Calculated properties

SbAuF6 (space group R-3) was studied in hybrid DFT (HSE06), where its calculated minimum direct band gap equals 1.897 eV.

Within PET-OMat-S (machine-learned potential), Ta2NbMo3 (space group I4/mmm) (I4/mmm order with 56% unlike pairs) is found to have a total-energy difference E − E(ordered P4/mmm) of 0.682 meV/atom.

yttrium manganese copper silicide (Y$_2$MnCuSi$_4$) (space group #38) was studied in MS-B86bl (remark: doubtful: it includes the strain energy of another functional's geometry), where its formation energy per atom equals -0.51 eV per atom.

Within hybrid DFT (HSE06), scandium aluminum nitride (ScAl$_2$N$_3$) (space group #38) is found to have an atomic volume of 11.0 Å^3/atom.